Computed values

| Compound | Space group | Method | Remark | Result |
|---|---|---|---|---|
| Sr3Pd4Ga2 | C2/m, No. 12 | r²SCAN | - | field gradient Vzz (Ga) 8.27 ×10²¹ V/m²; field gradient's asymmetry (Ga) 0.19; quadrupole coupling size (Ga) 34.2 MHz; highest NQR line (Ga) 17.2 MHz |
| MgCuGa | P-62m, No. 189 | r²SCAN | - | mean Bader basin volume (Mg) 5.8 Å³; mean Bader basin volume (Cu) 19.6 Å³; mean Bader basin volume (Ga) 20.7 Å³ |
| MgAu8In2 | C2/m | r²SCAN | - | interband ε2 (0.5 eV) 118; interband ε2 (0.75 eV) 74; interband ε2 (1 eV) 44; interband ε2 (1.25 eV) 28; interband ε2 (1.5 eV) 23; interband ε2 (2 eV) 14 |
| Ba2CuIn7 | P-4m2 | r²SCAN | - | volume 28.6 Å³ per atom |
| NaPu2F6 | I4/mmm, No. 139 | r2SCAN+U | - | volume 15.4 Å³ per atom |
| VMoRhPt | Pmmm, No. 47 | r²SCAN | - | volume 14.2 Å³ per atom |
| Ba3PdIn3 | C2/m | r²SCAN | metallic, and in good metals electrons carry most of the heat | bulk over shear modulus 2.66; longitudinal sound speed 2.66 km/s; transverse sound speed 1.33 km/s; mean sound speed 1.49 km/s; Debye temperature 135 K; minimum lattice thermal conductivity 0.27 W/(m K) |
| ZnTiSiO5 | Cc, No. 9 | r²SCAN | - | electron density of states mass 2.5 m_e; effective density of conduction states at 300 K 9.6e+19 per cm³; distance to the next conduction band 0.17 eV; hole mass 3.8 m_e; hole density of states mass 6.5 m_e; effective density of valence states at 300 K 4.1e+20 per cm³ |
| InAl7N8 | Cm, No. 8 | r²SCAN | - | electron density of states mass 0.30 m_e; effective density of conduction states at 300 K 4e+18 per cm³; distance to the next conduction band 1.48 eV; hole mass 2.4 m_e; hole density of states mass 3.5 m_e; effective density of valence states at 300 K 1.6e+20 per cm³ |
| CuIrS4 | P21/c, No. 14 | r²SCAN | - | elastic constant (C46) -0.7 GPa |
| SrCa2PdN | P4/mmm, No. 123 | r²SCAN | - | plasma frequency 3.52 eV; rms Fermi velocity 5.17 ×10⁵ m/s; resistivity times mean free path 22.1 ×10⁻¹⁶ Ω m²; lowest plasma frequency 3.47 eV; highest plasma frequency 3.62 eV; resistivity times mean free path along best axis 21.6 ×10⁻¹⁶ Ω m² |
| BaNi8As4 | I4/m, No. 87 | r²SCAN | - | mean Bader charge (Ba) 1.31 e; mean Bader charge (Ni) 0.05 e; mean Bader charge (As) -0.43 e |
| YCu2Au4 | I4/mmm, No. 139 | r²SCAN | - | mean interband ε2 from 800 to 2500 nm 42 |
| KNa3Cu2As2 | Pm, No. 6 | r2SCAN shifted to the HSE06 gap | - | refractive index at long wavelengths 2.77; electronic permittivity 7.68; refractive index at 589 nm 3.88; birefringence at long wavelengths 0.681; birefringence at 589 nm 2.602; onset of direct absorption at 1 per μm 1.73 eV |
| Ti3In3Al2 | P-62m | r²SCAN | - | states at the Fermi level 0.63 per eV per atom |
| K3Y2InS6 | C2/m, No. 12 | r2SCAN+SOC | - | r2SCAN gap with the coupling 2.39 eV |
| C11H12F6 | P-1, No. 2 | r2SCAN+rVV10 shifted to the HSE06 gap | - | refractive index at 589 nm (at 45° from a) 1.52; refractive index at 589 nm (at 33° from b) 1.61; refractive index at 589 nm (at 49° from a) 1.68 |
| ScTiTaO6 | P42nm, No. 102 | r²SCAN | - | distance to the next valence band 0.24 eV |
| BiHP4O12 | P-1, No. 2 | r2SCAN shifted to the HSE06 gap | - | refractive index at long wavelengths 1.68; electronic permittivity 2.82; refractive index at 589 nm 1.70; birefringence at long wavelengths 0.038; birefringence at 589 nm 0.039; Abbe number 54 |
| Y4SnSeS2 | P2/m, No. 10 | r²SCAN | - | unscreened plasma energy of free electrons 3.45 eV; least unscreened plasma energy over polarisations 3.21 eV; lowest plasmon 16.55 eV; sunlight absorbed by an opaque piece 55 %; daylight through a 10 nm film 46 %; width of hyperbolic range 0.00 eV |
| CsTlZnBr4 | P21/m | r2SCAN+rVV10 | - | electron density of states mass 1.3 m_e; effective density of conduction states at 300 K 3.8e+19 per cm³; distance to the next conduction band 0.13 eV; hole mass 1.3 m_e; hole density of states mass 1.5 m_e; effective density of valence states at 300 K 4.8e+19 per cm³ |
| MnNi4Ga | C2/m, No. 12 | r²SCAN | - | electrons per atom (filled shells, Ga 4p) 2.8; band centre from the Fermi level (filled shells, Ga 4p) -4.14 eV |
| La10Ge3Sb3 | P-62m, No. 189 | r²SCAN | - | electrons per atom (filled shells, Ge 4p) 3.0; band centre from the Fermi level (filled shells, Ge 4p) -1.56 eV; electrons per atom (filled shells, Sb 5s) 1.5; band centre from the Fermi level (filled shells, Sb 5s) -9.39 eV; electrons per atom (filled shells, Sb 5p) 3.6; band centre from the Fermi level (filled shells, Sb 5p) -2.72 eV |
| BaMg3Ir | Pm-3m | r²SCAN | - | elastic constant (C11) 107 GPa; elastic constant (C12) 19.8 GPa; elastic constant (C44) 11.1 GPa |